DFT results

ordered Cd$_{0.4}$Zn$_{0.6}$Te in R3m, No. 160
functional: SevenNet-l3i5+D3(BJ) (machine-learned potential)
E$_{f}$: -0.37 eV per atom

CsAuF2 in R-3m
functional: SevenNet-0 (machine-learned potential)
E$_{f}$: -1.38 eV per atom

Cd$_{7}$Ge in P4/mmm, No. 123
functional: SCAN
remark: doubtful: it includes the strain energy of another functional's geometry
E$_{f}$: 0.09 eV per atom

LiCdIn$_{2}$ in F-43m, No. 216
functional: LDA
remark: doubtful: it includes the strain energy of another functional's geometry
E$_{f}$: -0.11 eV per atom